Zn<sub>2</sub>SSe (P3m1), -0.5% biaxial strain parallel to (0001) | OFR2 | volume: 20.7 Å³/atom
Ga<sub>3</sub>NAs<sub>2</sub> (Imm2) | DFT-PBEsol | volume: 18.2 Å³/atom
Cd<sub>2</sub>Be<sub>4</sub>S<sub>3</sub>Se<sub>3</sub> (P3m1) | DFT-r2SCAN | volume: 19.2 Å³/atom
Nb<sub>5</sub>Cu (Cmmm) | vdW-DF-cx | volume: 16.7 Å³/atom
Ga<sub>4</sub>AsSb<sub>3</sub> (Pmm2) | DFT-HSE06 | volume: 27.3 Å³/atom
Ga2Al3As5 (R3m) | GFN1-xTB (tight binding) | volume: 22.6 Å³/atom
Rh3In (P63/mmc) | PET-MAD-S 1.6 (machine-learned potential) | volume: 15.1 Å³/atom
Ge<sub>2</sub>SnSSe<sub>2</sub> (I4mm) | DFT-PBEsol | volume: 22.8 Å³/atom
Ag<sub>2</sub>Au<sub>2</sub>Sn (Cm) | MACE-MPA-0 (machine-learned potential) | volume: 19.2 Å³/atom
CoSi (Pnma) | optB88-vdW | volume: 11.8 Å³/atom
BeHg3TeS3 (R3m) | DFT-r2SCAN | volume: 24.8 Å³/atom
Sr2RuAlO6 (Fm-3m), +1.5% biaxial strain in the (001) plane | DFT-r2SCAN (remark: not the ground state) | volume: 11.6 Å³/atom
CsK<sub>3</sub>H<sub>4</sub> (I4/mmm), +2.4% biaxial strain parallel to (001) | DFT (LDA) | volume: 23.8 Å³/atom
Cd3Zn4Te7 (R3m) | SevenNet-l3i5 (machine-learned potential) | volume: 32.4 Å³/atom
RbMgAgTe2 (I-4m2), +0.5% uniaxial strain along [001] | SCAN | volume: 31.8 Å³/atom
RbKAuSb (Ama2) | DFT-PBEsol | volume: 34.7 Å³/atom